{"compound": "hexagonal Sc3IrRh2Sn3", "space_group": "No. 189", "method": "GGA-PBEsol", "energy of formation [eV per atom]": -0.85}